Simulation summary

Compound	Functional	Remark	Result
indium (110) (I4/mmm) on top of silica (01-11) (P3221)	r²SCAN+rVV10 with HSE06 band edges	this method failed a lab check: a barrier's change between two metals on one substrate	φ_Bn 3.16 eV; φ_Bp 4.71 eV
copper (111)/zinc tungstate (010) interface	r²SCAN+rVV10 with HSE06 band edges	-	φ_Bn 0.74 eV
TaPd3/diamond (110) interface	r²SCAN with HSE06 band edges	this method failed its lab check	φ_Bn 4.27 eV; φ_Bp 1.03 eV
monolayer platinum diselenide in contact with vanadium disulfide	r²SCAN+rVV10 with HSE06 band edges	this method failed a lab check: a barrier's change between two contacts, against spectra	φ_Bn 1.208 eV; φ_Bp 0.533 eV
zirconium disilicide (010) (Cmcm) on top of MgRh2O4 (100) (Fd-3m)	r²SCAN+rVV10 with HSE06 band edges	this method failed a lab check: a barrier's change between two metals on one substrate	φ_Bn 1.70 eV; φ_Bp 1.42 eV
bismuth/InAlAs2 (110) interface	r²SCAN with HSE06 band edges	this method failed a lab check: a barrier's change between two contacts on one III–V crystal; this method failed a lab check: a barrier's change between two nitrides or other such compounds on Si or Ge	φ_Bn 0.60 eV; φ_Bp 0.76 eV
P63/mmc Dy(0001) on F-43m GaSb(110)	r²SCAN+rVV10 with HSE06 band edges	this method failed a lab check: a barrier's change between two metals on one substrate; 4f levels left out	φ_Bn 0.31 eV; φ_Bp 0.30 eV
nickel antimonide (10-11) (P63/mmc) on top of SrGa4O7 (110) (C2/c)	r²SCAN+rVV10 with HSE06 band edges	this method failed a lab check: a barrier's change between two metals on one substrate	φ_Bn 0.91 eV; φ_Bp 3.47 eV